Computed values

Task: estimate the DD-PBE0 on HSE06 geometries result for Cu on Si's site in alpha-quartz SiO2 [P3221] (charge -1, spin 1, about C2 symmetry, nucleus: Cu with 4 O at 1.81 to 1.82 Å, part of the defect and with the most spin) (remark: transition-metal guests' couplings missed their lab check; the orbital term is left out, and may be large).
Answer: b(⁶³Cu) in A∥ = a + 2b 51.3 MHz

Task: estimate the PBEsol on HSE06 geometries result for copper substituting for titanium in anatase (titanium dioxide) (charge 0, spin 3/2, about C2v symmetry, nucleus: Cu with 6 O at 1.96 to 2.02 Å, part of the defect and with the most spin) (remark: transition-metal guests' couplings missed their lab check; a lower, rearranged state exists; the orbital term is left out, and may be large).
Answer: b(⁶³Cu) in A∥ = a + 2b 2.32 MHz

Q: What does r2SCAN on HSE06 geometries give for copper substituting for gallium in beta-gallium(III) oxide (charge -1, spin 1/2, on the Ga site with 6 O at a mean 2.00 Å, about C1 symmetry, nucleus: Cu with 6 O at 1.95 to 2.25 Å, part of the defect and with the most spin) (remark: transition-metal guests' couplings missed their lab check; the orbital term is left out, and may be large)?
A: The b(⁶³Cu) in A∥ = a + 2b is 277 MHz.

Task: estimate the DD-PBE0 on HSE06 geometries result for a copper interstitial in monoclinic hafnia [No. 14] (charge +2, spin 1/2, about Ci symmetry, nucleus: Cu with 4 O at 1.90 to 1.91 Å and 2 Hf at 2.55 Å, part of the defect and with the most spin) (remark: transition-metal guests' couplings missed their lab check; the orbital term is left out, and may be large).
Answer: b(⁶³Cu) in A∥ = a + 2b -252 MHz

Q: What does r2SCAN on HSE06 geometries give for copper substituting for titanium in antiferrodistortive STO (charge -2, spin 1/2, about C1 symmetry, nucleus: Cu with 6 O at 1.98 to 2.11 Å, part of the defect and with the most spin) (remark: transition-metal guests' couplings missed their lab check; some of the distortion may be the host's own; the orbital term is left out, and may be large)?
A: The b(⁶³Cu) in A∥ = a + 2b is 268 MHz.

Q: What does DFT-HSE06 give for a copper interstitial in corundum (aluminum oxide) (charge +3, spin 1, about S6 symmetry, nucleus: Cu with 6 O at 1.92 Å, part of the defect and with the most spin) (remark: transition-metal guests' couplings missed their lab check; the orbital term is left out, and may be large)?
A: The b(⁶³Cu) in A∥ = a + 2b is -8.47 MHz.

Task: estimate the DD-PBE0 on HSE06 geometries result for Cu on Si's site in Si2N2O [Cmc21] (charge -2, spin 1/2, about C1 symmetry, nucleus: Cu with 1 O at 1.85 Å and 3 N at 1.89 to 2.02 Å, part of the defect and with the most spin) (remark: transition-metal guests' couplings missed their lab check; the orbital term is left out, and may be large).
Answer: b(⁶³Cu) in A∥ = a + 2b 254 MHz

Q: What does PBEsol on HSE06 geometries give for Cu on Si's site in zinc-blende SiGe [F-43m] (an ordered alloy, charge -2, spin 1/2, about Cs symmetry, nucleus: Cu with 4 Ge at 2.32 to 2.36 Å, part of the defect, 2.36 Å from the atom with the most spin) (remark: transition-metal guests' couplings missed their lab check; the orbital term is left out, and may be large)?
A: The b(⁶³Cu) in A∥ = a + 2b is 39.1 MHz.

Q: What does r2SCAN on HSE06 geometries give for copper substituting for indium in c-indium(III) oxide (charge 0, spin 1, on the In site with 6 O at a mean 2.18 Å, about S6 symmetry, nucleus: Cu with 6 O at 2.05 to 2.06 Å, part of the defect and with the most spin) (remark: transition-metal guests' couplings missed their lab check; the orbital term is left out, and may be large)?
A: The b(⁶³Cu) in A∥ = a + 2b is -17.0 MHz.

Task: estimate the r2SCAN on HSE06 geometries result for Cu on Hf's site in HfZrO4 [Pc] (polar orthorhombic phase, Hf and Zr in alternate (001) planes, charge 0, spin 3/2, about C1 symmetry, nucleus: Cu with 6 O at 1.96 to 2.17 Å, part of the defect and with the most spin) (remark: transition-metal guests' couplings missed their lab check; a lower, rearranged state exists; the orbital term is left out, and may be large).
Answer: b(⁶³Cu) in A∥ = a + 2b 12.2 MHz

Q: What does r2SCAN on HSE06 geometries give for a pair made of fluorine substituting for oxygen and copper substituting for zinc in B4 zinc oxide (charge +1, spin 1/2, about Cs symmetry, nucleus: Cu with 3 O at 1.87 to 1.90 Å, part of the defect and with the most spin) (remark: transition-metal guests' couplings missed their lab check; the orbital term is left out, and may be large)?
A: The b(⁶³Cu) in A∥ = a + 2b is -235 MHz.

Q: What does PBEsol on HSE06 geometries give for copper substituting for gallium in hexagonal gallium nitride (charge -1, spin 1/2, about Cs symmetry, nucleus: Cu with 4 N at 1.96 to 2.05 Å, part of the defect and with the most spin) (remark: transition-metal guests' couplings missed their lab check; not a gapped ground state in this method; the orbital term is left out, and may be large)?
A: The b(⁶³Cu) in A∥ = a + 2b is 160 MHz.

Q: What does DD-PBE0 on HSE06 geometries give for a pair made of a copper interstitial and substitutional zinc in diamond cubic silicon (charge +1, spin 1, about C3v symmetry, nucleus: Cu with 1 Zn at 2.34 Å and 6 Si at 2.55 to 2.58 Å, part of the defect, 2.58 Å from the atom with the most spin) (remark: transition-metal guests' couplings missed their lab check; the ground state is unsure; probably depends on the cell's size; the orbital term is left out, and may be large)?
A: The b(⁶³Cu) in A∥ = a + 2b is 3.53 MHz.